DFT results

CN/3C-SiC(111) (Si face, ε = +1%)
functional: VASP (HSE06)
ionization energy I: 11.2 eV
electron affinity energy: 9.04 eV

C-terminated 3C-SiC(111) surface functionalized with a 1:1:1 CN/F/P monolayer at a strain of −0.7%
functional: DFT-HSE06
ionization energy I: 9.93 eV
electron affinity energy: 7.75 eV

⅓ Cl + ⅓ F + ⅓ H on diamond (111) at +2% strain
functional: VASP (HSE06)
ionization energy I: 6.81 eV
electron affinity energy: 1.63 eV

Ge(111) surface with 2/3 ML CF3 and 1/3 ML P
functional: our DFT code (r2SCAN)
ionization energy I: 5.97 eV
electron affinity energy: 5.61 eV

⅓ CH3 + ⅓ H + ⅓ P on the Si face of 3C-SiC(111) at +1% strain
functional: VASP (HSE06)
ionization energy I: 6.04 eV

strained Si(111) (−2.5%) functionalized with ⅔ monolayer of H and ⅓ monolayer of Cl
functional: our DFT code (r2SCAN)
ionization energy I: 5.09 eV
electron affinity energy: 4.62 eV

Si(111) with mixed Br/Cl/NC termination (1/3 ML each)
functional: DFT-HSE06
ionization energy I: 7.00 eV
electron affinity energy: 5.88 eV

Ge(111) terminated with 2/3 ML CH3 and 1/3 ML CCH under −1% strain
functional: our DFT code (r2SCAN)
ionization energy I: 3.37 eV

C-face 3C-SiC(111) terminated with 2/3 N and 1/3 CH3 under +0.8% strain
functional: DFT-HSE06
ionization energy I: 5.63 eV
electron affinity energy: 3.45 eV